First-principles data

Compound; Symmetry; Case; Functional; Remark; Result
Mn6Sn6Zr; P6/mmm; -; r²SCAN+DMFT at 600 K with a fixed double counting, paramagnetic, with an assumed rate for phonons; -; "ρ_DMFT(600 K) 214 μΩ cm; thermoelectric power calculated within DMFT at 600 K -1.5 uV/K"
LaFe9Si4; I4/mcm; -; r²SCAN+DMFT at 600 K with a fixed double counting, paramagnetic, with an assumed rate for phonons; -; ρ_DMFT(600 K) 124 μΩ cm
Fe3Mn2; C2/c; -; r²SCAN+DMFT at 600 K with a fixed double counting, paramagnetic, with an assumed rate for phonons; -; "ρ_DMFT(600 K) 99 μΩ cm; paramagnetic DMFT Seebeck coefficient at 600 K -1 uV/K"
Fe5Ir; Cmmm; -; r²SCAN+DMFT at 600 K with a fixed double counting, paramagnetic, with an assumed rate for phonons; -; "ρ_DMFT(600 K) 70 μΩ cm; paramagnetic DMFT Seebeck coefficient at 600 K 2 uV/K"
fcc B6Fe23; -; -; r²SCAN+DMFT at 600 K with a fixed double counting, paramagnetic, with an assumed rate for phonons; -; "ρ_DMFT(600 K) 85 μΩ cm; thermoelectric power calculated within DMFT at 600 K -1.8 uV/K"
Co3Ir; Pm-3m; -; r²SCAN+DMFT at 600 K with a fixed double counting, paramagnetic, with an assumed rate for phonons; with mostly assumed scattering; "ρ_DMFT(600 K) 19 μΩ cm; thermoelectric power calculated within DMFT at 600 K 0.2 uV/K"
Al2Cr3Mn; P4mm; -; r²SCAN+DMFT at 600 K with a fixed double counting, paramagnetic, with an assumed rate for phonons; with mostly assumed scattering; ρ_DMFT(600 K) 87 μΩ cm
MnNi5; Cmmm; -; r²SCAN+DMFT at 600 K with a fixed double counting, paramagnetic, with an assumed rate for phonons; -; "ρ_DMFT(600 K) 48 μΩ cm; thermoelectric power calculated within DMFT at 600 K 3.5 uV/K"
CoFe8; R-3; double counting: fixed, bands: r2scan, kelvin: 600; r²SCAN+DMFT at 600 K with a fixed double counting, paramagnetic, with an assumed rate for phonons; -; "ρ_DMFT(600 K) 65 μΩ cm; thermoelectric power calculated within DMFT at 600 K -0.9 uV/K"
Fe5Ga2Mn5; C2/m; -; r²SCAN+DMFT at 600 K with a fixed double counting, paramagnetic, with an assumed rate for phonons; -; "ρ_DMFT(600 K) 123 μΩ cm; thermoelectric power calculated within DMFT at 600 K -2 uV/K"
HoFe2B2; I4/mmm; -; r²SCAN+DMFT at 600 K with a fixed double counting, paramagnetic, with an assumed rate for phonons; -; ρ_DMFT(600 K) 73 μΩ cm
Mn6Ni16As7; Fm-3m; -; r²SCAN+DMFT at 600 K with a fixed double counting, paramagnetic, with an assumed rate for phonons; -; "ρ_DMFT(600 K) 155 μΩ cm; paramagnetic DMFT Seebeck coefficient at 600 K 21 uV/K"
Fe13Rh3; P4/mmm; -; r²SCAN+DMFT at 600 K with a fixed double counting, paramagnetic, with an assumed rate for phonons; -; "ρ_DMFT(600 K) 72 μΩ cm; thermoelectric power calculated within DMFT at 600 K 0.6 uV/K"
Co7Ni; Fm-3m; -; r²SCAN+DMFT at 600 K with a fixed double counting, paramagnetic, with an assumed rate for phonons; -; ρ_DMFT(600 K) 23 μΩ cm
Co6Ge6Sc; P6/mmm; -; r²SCAN+DMFT at 600 K with a fixed double counting, paramagnetic, with an assumed rate for phonons; with mostly assumed scattering; "ρ_DMFT(600 K) 55 μΩ cm; thermoelectric power calculated within DMFT at 600 K 15.6 uV/K"
Fe2Ga; Pnma; -; r²SCAN+DMFT at 600 K with a fixed double counting, paramagnetic, with an assumed rate for phonons; -; "ρ_DMFT(600 K) 125 μΩ cm; paramagnetic DMFT Seebeck coefficient at 600 K -3 uV/K"